[DFT-PBEsol] YCd₂BiO₆ (R3): elastic constant C13 = 99.86 GPa, elastic constant C33 = 168.0 GPa, elastic constant C44 = 59.16 GPa, Poisson's ratio (Hill average) = 0.327, longitudinal speed of sound in a polycrystal = 5.360 km/s, transverse speed of sound in a polycrystal = 2.719 km/s
[CAM-B3LYP] HgCN₂ (P2₁/c), under biaxial strain of +3% in the (010) plane, other dimensions fixed: calculated band gap = 6.25 eV
[HISS] TiRhAl₆ (P4/mmm) (remark: without LO-TO splitting): top optical phonon = 378 cm-1
[MACE-MPA-0 (machine-learned potential)] ZrPd₂Cu (I4/mmm): energy of formation = -0.61 eV/atom
[hybrid DFT (HSE06)] NbVN2 (Imm2): calculated band gap = 0.00 eV
[r2SCAN+D4] KGaSi (P-6m2): energy of formation = -0.16 eV/atom
[DFT (LDA)] Sn9Si (R3m), +1% biaxial strain in the (0001) plane: density of states within about 0.2 eV of the Fermi level = 0.072 states/eV per atom, energy relative to the unstrained cell = 1.976 meV/atom, mean in-plane stress, positive in tension = 0.971 GPa
[v2-sregTM] Lu₂Mn₃NiSn₄ (C222), at the lattice parameters of Lu₂Mn₃NiGe₄: net moment = 0.49 μB/atom
[PET-MAD-S 1.6 (machine-learned potential)] IrZn₆ (Fm3̄m): volume = 14.9 Å³/atom
[hybrid DFT (HSE06)] OsSi₄P₄ (P1): calculated band gap = 2.12 eV
[HSE06+D3] SbSeBr (P2₁/m): calculated smallest direct gap = 1.605 eV
[DFT (r2SCAN)] Pb6S5 (C2/m): lattice constant a = 7.182 Å, lattice constant b = 12.46 Å, lattice constant c = 7.242 Å, density = 7.623 g/cm³, mean distance to the nearest neighbour = 2.944 Å, β of the conventional cell = 109.3 °